DFT results

r²SCAN predicts that Zn₅Rh (Cmmm, no. 65) has a bandwidth of hyperbolic dispersion of 0.00 eV and an average interband ε₂ between 800 and 2500 nm of 32.

r²SCAN gives In4Ga5Sn (P4/nmm) a bandwidth of hyperbolic dispersion of 0.00 eV and an average interband ε₂ between 800 and 2500 nm of 92.

r²SCAN gives Zn₅Au₂Mg (Immm, no. 71) a bandwidth of hyperbolic dispersion of 0.00 eV and an average interband ε₂ between 800 and 2500 nm of 42.

r²SCAN gives Zn₃Au₂NiSc₃ (P6̄2m, no. 189) a bandwidth of hyperbolic dispersion of 0.00 eV and an average interband ε₂ between 800 and 2500 nm of 37.

r²SCAN predicts that BiIn₆Mg (C2/m, no. 12) has a bandwidth of hyperbolic dispersion of 0.00 eV and an average interband ε₂ between 800 and 2500 nm of 76.

r²SCAN gives Nb6C5O (C2/m) a bandwidth of hyperbolic dispersion of 0.00 eV and an average interband ε₂ between 800 and 2500 nm of 50.

r²SCAN gives WNb₆Ta (Amm2, no. 38) a bandwidth of hyperbolic dispersion of 0.00 eV and an average interband ε₂ between 800 and 2500 nm of 14.

r²SCAN gives Y2Ir4CuSi3 (P-4m2) a bandwidth of hyperbolic dispersion of 0.00 eV and an average interband ε₂ between 800 and 2500 nm of 32.

r2SCAN+rVV10 predicts that BaRh2Bi2 (Fddd) has a bandwidth of hyperbolic dispersion of 0.00 eV and an average interband ε₂ between 800 and 2500 nm of 26.

r²SCAN predicts that ZnCu₅ (P6̄2m, no. 189) has a bandwidth of hyperbolic dispersion of 0.00 eV and an average interband ε₂ between 800 and 2500 nm of 12.

r²SCAN gives IrWNb₁₄ (Cmmm, no. 65) a bandwidth of hyperbolic dispersion of 0.00 eV and an average interband ε₂ between 800 and 2500 nm of 42.

r²SCAN predicts that HfSc₅N₄ (C2/m, no. 12) has a bandwidth of hyperbolic dispersion of 0.00 eV and an average interband ε₂ between 800 and 2500 nm of 25.

r²SCAN predicts that TaNb12Sb3 (Pmmm) has a bandwidth of hyperbolic dispersion of 0.00 eV and an average interband ε₂ between 800 and 2500 nm of 64.

r²SCAN gives AuNbTi₂ (P4/mmm, no. 123) a bandwidth of hyperbolic dispersion of 0.00 eV and an average interband ε₂ between 800 and 2500 nm of 41.

r²SCAN predicts that FeNi₄S₄ (I4̄2m, no. 121) has a bandwidth of hyperbolic dispersion of 0.00 eV and an average interband ε₂ between 800 and 2500 nm of 20.

r2SCAN+rVV10 gives Pd₂Sr₃Sb₄ (C2/m, no. 12) a bandwidth of hyperbolic dispersion of 0.00 eV and an average interband ε₂ between 800 and 2500 nm of 19.

r²SCAN predicts that Pd₁₂Ba₂Si₇ (P6̄, no. 174) has a bandwidth of hyperbolic dispersion of 0.00 eV and an average interband ε₂ between 800 and 2500 nm of 46.

r²SCAN gives ZnNb₄Ti₄ (I4/mmm, no. 139) a bandwidth of hyperbolic dispersion of 0.00 eV and an average interband ε₂ between 800 and 2500 nm of 58.

r²SCAN predicts that NbCu (Cmcm) has a bandwidth of hyperbolic dispersion of 0.00 eV and an average interband ε₂ between 800 and 2500 nm of 52.

r²SCAN predicts that Pt₂RuMg₈ (Immm, no. 71) has a bandwidth of hyperbolic dispersion of 0.00 eV and an average interband ε₂ between 800 and 2500 nm of 28.

r²SCAN gives InMg₄Sr₅ (P4/mmm, no. 123) a bandwidth of hyperbolic dispersion of 0.00 eV and an average interband ε₂ between 800 and 2500 nm of 18.

r²SCAN predicts that Ir₄Y₂GeSi₃ (P4̄m2, no. 115) has a bandwidth of hyperbolic dispersion of 0.00 eV and an average interband ε₂ between 800 and 2500 nm of 31.

r²SCAN predicts that Pd₃BaP₂ (C2/m, no. 12) has a bandwidth of hyperbolic dispersion of 0.00 eV and an average interband ε₂ between 800 and 2500 nm of 32.

r²SCAN gives Mg2PdZnGa (P21/m) a bandwidth of hyperbolic dispersion of 0.00 eV and an average interband ε₂ between 800 and 2500 nm of 55.